{"compound": "MgZnS₂", "space_group": "P3m1, no. 156", "system": "superlattice with 1/1 periodicity", "method": "WC", "electron band mass [m_0]": 0.19}
{"compound": "LaAuIn₃", "space_group": "I4mm, no. 107", "method": "DFT-PBEsol", "mean density of states in a window of roughly ±0.4 eV centred on E_F [states/eV per atom]": 0.332, "Hill-averaged shear modulus G_H [GPa]": 26.53, "E_VRH [GPa]": 71.07, "elastic modulus C11 [GPa]": 95.52, "elastic modulus C12 [GPa]": 55.73, "elastic modulus C13 [GPa]": 65.06}
{"compound": "Li2ReS3", "space_group": "R-3c", "method": "DFT-r2SCAN", "average volume per atom [Å3/atom]": 15}
{"compound": "CrIr", "space_group": "Pmma", "method": "DFT-PBEsol", "mean density of states in a window of roughly ±0.4 eV centred on E_F [states/eV per atom]": 0.931}
{"compound": "LaCoInGaBi", "space_group": "Pmmm, no. 47", "system": "superlattice with 1/1 periodicity", "method": "DFT-r2SCAN", "mean Ga–neighbor distance (2 nearest neighbors) [angstrom]": 2.322}
{"compound": "LiRuNiGa", "space_group": "F4̄3m, no. 216", "method": "PBEsol+DMFT", "calculated band gap E_g [eV]": 0.0}
{"compound": "ZrTiTe₄", "space_group": "P2/m, no. 10", "method": "r²SCAN+D3(BJ)", "average volume per atom [Å3/atom]": 29}
{"compound": "Hf4Ir3Rh3", "space_group": "Cmmm", "system": "1 + 1 superlattice", "method": "TM", "remark": "doubtful: it includes the strain energy of another functional's geometry", "formation energy from the elements [eV atom⁻¹]": -0.7}
{"compound": "ZnSiSbAs", "space_group": "Pc, no. 7", "system": "superlattice with 2/2 periodicity", "method": "DFT-r2SCAN", "average volume per atom [Å3/atom]": 24}
{"compound": "Hf2C", "space_group": "Fd-3m", "method": "DFT-r2SCAN", "average volume per atom [Å3/atom]": 16}
{"compound": "vanadium diselenide (VSe₂)", "space_group": "P3̄m1, no. 164", "method": "MGGAC", "magnetization M [μB per atom]": 0.4}
{"compound": "K₆OS₂", "space_group": "P3̄m1, no. 164", "method": "DFT-r2SCAN", "average volume per atom [Å3/atom]": 27}
{"compound": "Hf₃Zr₃CN", "space_group": "P312, no. 149", "system": "superlattice with 2/2 periodicity", "method": "PET-OMAD-S (machine-learned potential)", "elastic modulus C44 [GPa]": 66.41, "Poisson's ratio (Hill)": 0.283, "aggregate compressional wave velocity V_P [km s⁻¹]": 4.645, "polycrystalline transverse sound velocity [km s⁻¹]": 2.557, "θ_D from elastic constants [K]": 326.5}
{"compound": "Sc₂RuLi", "space_group": "Fm3̄m, no. 225", "method": "RPA@r²SCAN", "formation energy from the elements [eV atom⁻¹]": -0.3}
{"compound": "Ti₄Ir", "space_group": "I4/m, no. 87", "method": "SG4", "mean density of states in a window of roughly ±0.4 eV centred on E_F [states/eV per atom]": 1.256}
{"compound": "Zr₆Ge₂N", "space_group": "P3̄1m, no. 162", "method": "DFT (LDA)", "remark": "doubtful: it includes the strain energy of another functional's geometry", "formation energy from the elements [eV atom⁻¹]": -0.7}
{"compound": "Pd2Pt2NiCu3", "space_group": "P4mm", "system": "1 + 1 superlattice", "method": "PBEsol+DMFT", "long-time d-shell moment in the paramagnet (maximum over sites) [μ_B]": 0.498, "highest instantaneous on-site magnetic moment of the d electrons [μ_B]": 1.062, "effective mass enhancement": 1.465}
{"compound": "CaMgPb₂P₄", "space_group": "P222₁, no. 17", "system": "superlattice with 2/2 periodicity", "method": "PET-OMAD-S+D3(BJ) (machine-learned potential)", "formation energy from the elements [eV atom⁻¹]": 0.0}
{"compound": "BaSrCuO₃", "space_group": "Pmmm, no. 47", "system": "superlattice with 1/1 periodicity", "method": "r²SCAN+rVV10", "remark": "doubtful: it includes the strain energy of another functional's geometry", "formation energy from the elements [eV atom⁻¹]": -2.3}
{"compound": "MoFePt₂", "space_group": "P4/mmm, no. 123", "method": "DFT-PBEsol", "average volume per atom [Å3/atom]": 14}
{"compound": "BaCdBiH", "space_group": "P4/nmm, no. 129", "method": "DFT-PBEsol", "R(589 nm) [%]": 47.55, "optical constant n at 589 nm": 4.656, "extinction coefficient at 589 nm": 1.875, "optical constant n at 193 nm": 0.885, "extinction coefficient at 193 nm": 1.639}
{"compound": "YTaIr₂Sb₂", "space_group": "Pmn2₁, no. 31", "method": "vdW-DF-C09", "remark": "doubtful: it includes the strain energy of another functional's geometry", "formation energy from the elements [eV atom⁻¹]": -0.7}
{"compound": "CoCuAuNi₂", "space_group": "P4mm, no. 99", "system": "superlattice with 1/1 periodicity", "method": "EAM (force field)", "bulk elastic modulus [GPa]": 137}
{"compound": "LaNi2Pb", "space_group": "Pmma", "method": "PET-OMat-S (machine-learned potential)", "formation energy from the elements [eV atom⁻¹]": -0.4}
{"compound": "cubic potassium tantalate", "method": "WC", "median photon energy hν for optical transitions [eV]": 6.170}
{"compound": "LaRh₂Si₂O", "space_group": "I4/mmm, no. 139", "method": "DFT-r2SCAN", "formation energy from the elements [eV atom⁻¹]": -1.6}
{"compound": "Nb₂Pd₃Pt₃", "space_group": "Pmmm, no. 47", "system": "superlattice with 1/1 periodicity", "method": "MACE-MPA-0 (machine-learned potential)", "formation energy from the elements [eV atom⁻¹]": -0.6}
{"compound": "Gd₂VAsO₈", "space_group": "Pmma, no. 51", "system": "superlattice with 2/2 periodicity", "method": "HISS", "remark": "doubtful", "direction-averaged hole mass m_h (harmonic mean) [m_0]": 1.633}
{"compound": "NaCuBrI", "space_group": "P3m1, no. 156", "method": "MVS", "calculated band gap E_g [eV]": 2.3}
{"compound": "AlAg", "space_group": "P6̄m2, no. 187", "system": "superlattice with 3/3 periodicity", "method": "DFT (LDA)", "mean density of states in a window of roughly ±0.4 eV centred on E_F [states/eV per atom]": 0.319}
{"compound": "Cr2CN", "space_group": "C2/m", "system": "2 + 2 superlattice", "method": "DFT-r2SCAN", "mean N–neighbor distance (6 nearest neighbors) [angstrom]": 2.019, "mean C–neighbor distance (6 nearest neighbors) [angstrom]": 2.034}
{"compound": "NiAgIn₄", "space_group": "P4/nbm, no. 125", "system": "superlattice with 1/1 periodicity", "method": "DFT-PBEsol", "mean density of states in a window of roughly ±0.4 eV centred on E_F [states/eV per atom]": 0.449}